First-principles data

reaction IrCp(CO)* → Ir(CO)* + (Cp)* on Al/Ir-terminated IrAl(110) | optB88-vdW//rev-vdW-DF2 (remark: this method puts whole depositions too far uphill) | reaction energy E<sub>rxn</sub>, non-interacting separate adsorbates: 0.51 eV
a-SiO<sub>2</sub> (4.1 OH/nm²), reaction O-[C3H9Si]* + Mo(NMe2)4 → O-Mo(NMe2)3* + [C3H9Si]NMe2 (Mo(NMe2)4 = tetrakis(dimethylamido)molybdenum) at a full inhibitor layer of (dimethylamino)trimethylsilane (bound by SiMe3(NMe2) + H* → SiC3H9* + C2H7N; 2.8 per nm²), less one molecule per cell,, supercell area of 1.45 nm² | HSE06-D3(BJ)//r²SCAN+rVV10 (remark: not checked against measurements; one patch of a glass that a learned potential made; the slab has a lower form) | final-state energy with products adsorbed, relative to reactants at infinite separation: 1.33 eV
Rh(CH<sub>2</sub>CHCH<sub>2</sub>)(CO)* dissociation into Rh(CO)* and CH<sub>2</sub>CHCH<sub>2</sub>* on Rh(111) | rev-vdW-DF2 (remark: this method puts whole depositions too far uphill) | reaction energy E<sub>rxn</sub>, non-interacting separate adsorbates: 0.10 eV
the reaction CH2C(CH2)C(CH2)CH2* → CH2C(CH)C(CH2)CH2* + H* on Al-terminated RuAl(100) | RPBE//rev-vdW-DF2 (remark: not checked against measurements) | reaction energy E<sub>rxn</sub>, non-interacting separate adsorbates: 1.30 eV
surface reaction Si(CH<sub>3</sub>)<sub>2</sub>(OC(CH<sub>3</sub>)(CHC(CH<sub>3</sub>)(O)))(ads) → Si(CH<sub>3</sub>)(OC(CH<sub>3</sub>)(CHC(CH<sub>3</sub>)(O)))(ads) + CH<sub>3</sub>(ads) on Ru(0001) | RPBE//rev-vdW-DF2 (remark: not checked against measurements) | reaction energy E<sub>rxn</sub>, non-interacting separate adsorbates: -0.37 eV
Al(CH<sub>3</sub>)<sub>2</sub>* dissociation into Al(CH<sub>3</sub>)* and CH<sub>3</sub>* on Mo(110) | optB88-vdW//rev-vdW-DF2 (remark: this method puts whole depositions too far uphill) | reaction energy E<sub>rxn</sub>, non-interacting separate adsorbates: -0.63 eV
the reaction Al(C2H5)2* + RhCl(CO)2* → Al(C2H5)2Cl* + Rh(CO)2* on Al/Rh-terminated RhAl(110) | rev-vdW-DF2 (remark: this method puts whole depositions too far uphill) | reaction energy E<sub>rxn</sub>, non-interacting separate adsorbates: -0.80 eV
scission of a ring bond in cyclo[CCCHCHCHCH]*, yielding CCHCHCHCHC*, on Ir(111) | RPBE//rev-vdW-DF2 (remark: not checked against measurements) | reaction energy E<sub>rxn</sub>, non-interacting separate adsorbates: -0.09 eV
dissociation of adsorbed Cp into adsorbed cyclo[CCHCHCHCH] and an adsorbed H atom on W(110) | r²SCAN+rVV10//rev-vdW-DF2 (remark: not checked against measurements) | reaction energy E<sub>rxn</sub>, non-interacting separate adsorbates: -0.45 eV
adsorbate-free (010) face of NiSi (Miller indices referred to the Pnma cell with b shortest), reaction aniline → C6H6N* + H* (by C-H scission), supercell area of 1.13 nm² | r²SCAN+rVV10 (remark: not checked against measurements; the slab has a lower form) | final-state energy with products adsorbed, relative to reactants at infinite separation: -2.17 eV
H-covered Si(001)-2×1 with rebonded SB steps, reaction BH3(g) + H* → BH2* + H2(g) (exchange with a surface group; the two bonds swap partners) at a surface Si atom that is rebonded to a step, 4.73 nm² cell | rev-vdW-DF2//r²SCAN+rVV10 (remark: not checked against measurements; other bonds change too) | reaction energy from separated reactants to separated products: -0.79 eV | energy of reaction from isolated reactants to adsorbed products, before any product desorbs: -0.85 eV | desorption energy E<sub>des</sub> (gaseous product): 0.06 eV
a-Al<sub>2</sub>O<sub>3</sub> (7.2 OH/nm²), reaction O-[C5H15N2Si]* + MoO2Cl2 → O-MoO2Cl* + [C5H15N2Si]Cl at a full inhibitor layer of tris(dimethylamino)(methyl)silane (bound by SiMe(NMe2)3 + H* → SiC5H15N2* + C2H7N; 1.8 per nm²), less one molecule per cell,, supercell area of 1.11 nm² | HSE06-D3(BJ)//r²SCAN+rVV10 (remark: not checked against measurements; one patch of a glass that a learned potential made; the slab has a lower form) | final-state energy with products adsorbed, relative to reactants at infinite separation: -0.63 eV | reaction energy from the separated reactants to the separated products: 0.24 eV